We ran r²SCAN+D3(BJ)-ATM on the Sc₃BiTe₂(110) surface [#139] (11.7-Å-thick slab) and found that its vacuum work function is 3.6 eV.
When Zr₂TiRh₃ [#71] is calculated with GGA-PBEsol, the Debye temperature (elastic) is 350.1 K.
We ran r²SCAN on a silicon-for-phosphorus substitution (site 6 of 6) in GaAl₄B₃P₈ [#8] (12.5% Si doping) and found that its unit-cell parameter a is 12.73 Å, its b is 7.241 Å, its unit cell dimension c is 6.257 Å, its ⟨d⟩ from the doped site to its 4 NNs is 2.240 Å and its atomic volume change ΔΩ/Ω0 is 0.428 %.
We ran BEEF-vdW on neutral magnesium on the zinc site in Mg₂CoZn₃ [#166] (24-atom supercell) and found that its average DOS within approximately ±0.4 eV of the Fermi level is 0.505 states/eV per atom.
When the Y₂GeSb(001) surface [#63] (6.1-Å-thick slab) is calculated with HSE06, the vacuum work function is 3.4 eV.
We ran HSE12 on In2PAs [Cm] and found that its theoretical bandgap is 1.1 eV.
We ran r²SCAN on Al substituting for Si in Ag3SiTe4 [I-42m] (1 in 5) and found that its average DOS within approximately ±0.4 eV of the Fermi level is 0.509 states/eV per atom.
We ran r²SCAN on a neutral Zn vacancy in Hf2Fe2Zn [P4/mbm] (30-atom cell) and found that its average outward displacement of the defect's nearest neighbors is -0.103 Å and its maximum host-atom displacement is 0.123 Å.
We ran MACE-MPA-0 (machine-learned potential) on the (110) surface of TaMn [Pm-3m] (6.4 Å film) and found that its γ_surf is 2.5 J/m2.
We ran r²SCAN on SrFe₂ZrO₆ [#31] (remark: not the ground state; doubtful: it includes the strain energy of another functional's geometry) and found that its ΔHf is -2.5 eV atom⁻¹.
We ran HSE06 on the SrRuGe₃(100) surface [#107] (8.9-Å-thick slab) and found that its vacuum work function is 3.7 eV.
We ran r²SCAN on Hf substituting for Ca (site 2 of 3) in breyite (CaSiO3) [P-1] (1 in 6) (remark: doubtful: two programs disagree under PBEsol) and found that its maximum local spin moment is 0.783 μB.
We ran PET-MAD-S 1.6 (machine-learned potential) on the Sc₂Te(100) surface [#12] (7.5-Å-thick slab) and found that its γ_surf is 0.6 J/m2.
When a scandium-for-strontium substitution in Ba₅Sr₂Ca₅ [#12] (1 of 6 replaced) is calculated with EV93, the average DOS within approximately ±0.4 eV of the Fermi level is 1.514 states/eV per atom.
We ran N12 on an iridium-for-platinum substitution in a sheet of PtSe₄ (1 of 4 replaced) and found that its vacuum work function is 4.8 eV.
When Ti₅Pd₆Al [#71] is calculated with PET-OMat-S (machine-learned potential), the Debye temperature (elastic) is 291.4 K.
When the neutral titanium vacancy in TiIr₄Zn₂Ga [#123] (32-atom supercell) is calculated with r²SCAN+SOC, the average DOS within approximately ±0.4 eV of the Fermi level is 0.372 states/eV per atom.
We ran HISS on the In₂Ga₃P₄As(100) surface [#44] (4.0-Å-thick slab) and found that its electron affinity (EA) is 3.5 eV.
We ran r²SCAN on neutral tellurium on the rhenium site in HfRe₃S₄Te₄ [#160] (24-atom supercell) and found that its average outward displacement of the defect's nearest neighbors is 0.283 Å and its maximum host-atom displacement is 0.387 Å.
When a neutral cobalt interstitial in Co₂Ga₃ [#164] (30-atom supercell) is calculated with r²SCAN, the average DOS within approximately ±0.4 eV of the Fermi level is 0.663 states/eV per atom.
When NiSbAs [#31] is calculated with PBEsol+DMFT, the theoretical bandgap is 0.0 eV.
We ran GW (G0W0 from r²SCAN) on a germanium-for-nitrogen substitution (site 2 of 2) in cubic magnesium nitride (1 of 16 replaced) and found that its theoretical E_gap (HOMO-LUMO) is 1.078 eV.
When Ti₂TaAl₃ [#65] is calculated with PET-OMAD-S (machine-learned potential) (remark: without LO-TO splitting), the maximum zone-center phonon frequency (no LO-TO splitting) is 312 cm-1.
We ran GGA-PBEsol on S substituting for F (next to 1 Al) in Na2MgAlF7 [Imma] (1 in 28) and found that its theoretical largest eigenvalue gap in the neighborhood of the Fermi level is 3.791 eV and its theoretical E_gap (HOMO-LUMO) is 0.270 eV.